{"formula": "ordered Cu7Ge0.5Si0.5", "sg": "Amm2", "xc": "r2SCAN", "mean Cu Bader volume [Å^3]": 11.5, "mean Ge Bader volume [Å^3]": 14.0, "mean Si Bader volume [Å^3]": 13.2}
{"formula": "Ir6WV", "sg": "P4/mmm", "xc": "r2SCAN", "mean V Bader volume [Å^3]": 8.6, "mean W Bader volume [Å^3]": 11.8, "mean Ir Bader volume [Å^3]": 15.5}
{"formula": "Al4GaZn3Ba2", "sg": "P-4m2", "xc": "r2SCAN", "V_zz at the Ba nucleus [×10²¹ V/m²]": 3.52, "asymmetry parameter η of the Ba EFG tensor": 0.79, "magnitude of C_Q(Ba) [MHz]": 20.1, "highest-frequency Ba NQR line [MHz]": 11.0, "V_zz at the Ga nucleus [×10²¹ V/m²]": -6.12, "asymmetry parameter η of the Ga EFG tensor": 0.00}
{"formula": "ScCsP2Se4S3", "sg": "C2", "xc": "r2SCAN+rVV10", "formation energy [eV/atom]": -0.89}
{"formula": "PtAsSe", "sg": "P2_13", "xc": "r2SCAN", "mean Pt Bader volume [Å^3]": 19.6, "mean As Bader volume [Å^3]": 17.5, "mean Se Bader volume [Å^3]": 20.8}
{"formula": "Ti4InS8", "sg": "F-43m", "xc": "HSE06", "calculated energy gap [eV]": 0.93}
{"formula": "AuCs2IF8", "sg": "Immm", "xc": "r2SCAN", "pressure coefficient of the band gap dE_g/dP [meV/GPa]": -46.3, "calculated band gap volume deformation potential [eV]": 0.94, "calculated rate of change of the minimum vertical gap with the natural logarithm of volume [eV]": 0.81, "bulk modulus B [GPa]": 20.2}
{"formula": "Y2CrPt3Si4", "sg": "P-4m2", "xc": "r2SCAN", "mean Y Bader volume [Å^3]": 14.8, "mean Cr Bader volume [Å^3]": 12.5, "mean Pt Bader volume [Å^3]": 25.1, "mean Si Bader volume [Å^3]": 13.3}
{"formula": "MnB2", "sg": "Immm", "xc": "r2SCAN", "N(E_F) [per eV per atom]": 0.17}
{"formula": "PtRh6Co", "sg": "P4/mmm", "xc": "r2SCAN", "Co 3d PDOS per atom integrated over occupied states": 7.5, "occupied Co 3d band center relative to the Fermi level [eV]": -3.00, "Rh 4d PDOS per atom integrated over occupied states": 8.2, "occupied Rh 4d band center relative to the Fermi level [eV]": -2.96, "Pt 5d PDOS per atom integrated over occupied states": 8.8, "occupied Pt 5d band center relative to the Fermi level [eV]": -3.97}
{"formula": "C30H24CoN4O8", "sg": "P-1", "xc": "r2SCAN+rVV10", "closest H–O contact distance [Å]": 0.99, "closest N–H contact distance [Å]": 1.03, "closest H–C contact distance [Å]": 1.08, "closest C–O contact distance [Å]": 1.25, "closest N–C contact distance [Å]": 1.34, "closest C–C contact distance [Å]": 1.36}
{"formula": "Au2ZnF12", "sg": "C2/c", "xc": "r2SCAN shifted to the HSE06 gap", "E_onset (direct absorption, α = 1/μm) [eV]": 4.16, "calculated offset of the absorption onset above the band gap [eV]": 0.15, "E_onset (direct absorption, α = 10/μm) [eV]": 4.38, "α at 589 nm (direct transitions only) [per μm]": 0.00, "ideal solar cell efficiency for a 0.5 μm thick absorber with direct absorption only [%]": 0.0}
{"formula": "Zn2CdRb2Se4", "sg": "C2/m", "xc": "r2SCAN+rVV10", "formation energy [eV/atom]": -1.04}
{"formula": "HfIn2MgO6", "sg": "R3", "xc": "r2SCAN", "conduction-band effective mass [m_0]": 0.35}
{"formula": "SnRh2Ce", "sg": "Amm2", "xc": "r2SCAN", "absorption cross section per particle volume (C_abs/V) for a small sphere immersed in water, 400 to 700 nm [μm²/μm³]": 9.6, "absorption cross section per particle volume (C_abs/V) for a small sphere immersed in water, 700 to 1350 nm [μm²/μm³]": 2.9}
{"formula": "Mg3AmP3", "sg": "P6_3/mmc", "xc": "r2SCAN", "ε_2^inter(3 eV)": 3.9, "ε_2^inter(5 eV)": 10}
{"formula": "ZnGaBi", "sg": "F-43m", "xc": "r2SCAN", "R(450 nm) [%]": 79, "R(550 nm) [%]": 80, "R(633 nm) [%]": 79, "R(650 nm) [%]": 79}
{"formula": "LaH2Br", "sg": "R-3m", "xc": "r2SCAN+rVV10", "in-plane (ab) electron effective mass [m_0]": 1.8, "m_e* along c [m_0]": 16}
{"formula": "HfNiSr2O6", "sg": "Fm-3m", "xc": "r2SCAN+U shifted to the HSE06 gap", "α at 589 nm (direct transitions only) [per μm]": 0.00, "ideal solar cell efficiency for a 0.5 μm thick absorber with direct absorption only [%]": 7.2}
{"formula": "C5H4ClNO2", "sg": "P2_1/c", "xc": "r2SCAN+rVV10", "mean Bader effective charge Q_B of C [e]": 0.53, "mean Bader effective charge Q_B of H [e]": 0.35, "mean Bader effective charge Q_B of O [e]": -1.24, "mean Bader effective charge Q_B of N [e]": -1.35, "mean Bader effective charge Q_B of Cl [e]": -0.19}
{"formula": "Zn2Co5SiB2", "sg": "P4/mbm", "xc": "r2SCAN", "plasma energy ħω_p [eV]": 2.73, "r.m.s. Fermi speed [×10⁵ m/s]": 3.49, "ρ_0λ product [×10⁻¹⁶ Ω m²]": 25.3, "minimum plasma energy ħω_p [eV]": 2.27, "maximum plasma energy ħω_p [eV]": 3.47, "resistivity–mean free path product along the best axis [×10⁻¹⁶ Ω m²]": 15.9}
{"formula": "Nb8Fe2PdSb4", "sg": "I-42m", "xc": "r2SCAN", "d(log moment)/d(log volume)": 1.24, "bulk modulus B [GPa]": 150}
{"formula": "calcium neptunate", "sg": "C2/m", "xc": "r2SCAN", "effective mass of holes in the b direction [m_0]": 1.3, "m_h* (∥ a) [m_0]": 3.4}
{"formula": "In7Cu5Sc", "sg": "Imm2", "xc": "r2SCAN", "formation energy [eV/atom]": -0.09}
{"formula": "K2Co3S4", "sg": "Fddd", "xc": "r2SCAN", "magnitude of C_Q(S) [MHz]": 7.15, "highest-frequency S NQR line [MHz]": 3.59}
{"formula": "AlGa2Pt4La", "sg": "R-3m", "xc": "r2SCAN", "mean Bader effective charge Q_B of La [e]": 1.69, "mean Bader effective charge Q_B of Pt [e]": -1.33, "mean Bader effective charge Q_B of Ga [e]": 0.70, "mean Bader effective charge Q_B of Al [e]": 2.22}
{"formula": "Hg(HF)2(AsF6)2", "sg": "P-1", "xc": "r2SCAN+rVV10", "V_zz at the As nucleus [×10²¹ V/m²]": 2.79, "asymmetry parameter η of the As EFG tensor": 0.73, "magnitude of C_Q(As) [MHz]": 21.0, "highest-frequency As NQR line [MHz]": 11.4, "V_zz at the H nucleus [×10²¹ V/m²]": 3.26, "asymmetry parameter η of the H EFG tensor": 0.02}
{"formula": "Ga3Cu2Mg3", "sg": "Cmcm", "xc": "r2SCAN", "Cu 3d projected DOS at the Fermi level (states/eV per Cu atom)": 0.083, "Ga 4s projected DOS at the Fermi level (states/eV per Ga atom)": 0.058, "Ga 4p projected DOS at the Fermi level (states/eV per Ga atom)": 0.52}
{"formula": "In2Sr3P4", "sg": "Pnnm", "xc": "HSE06", "calculated lowest direct bandgap [eV]": 1.33, "calculated band-gap energy (incl. SOC) [eV]": 1.32}
{"formula": "IrYSi3", "sg": "I4mm", "xc": "r2SCAN", "product of resistivity and electron mean free path along the least favourable axis [×10⁻¹⁶ Ω m²]": 21.3}
{"formula": "In2AgSr3Ba3", "sg": "P-62m", "xc": "r2SCAN", "product of resistivity and electron mean free path along the least favourable axis [×10⁻¹⁶ Ω m²]": 67.0, "transport spin polarization [%]": -11}
{"formula": "Bi4Ti3O12", "sg": "Pc", "xc": "r2SCAN", "m_e* along c [m_0]": 0.93, "b-axis electron effective mass [m_0]": 1.1}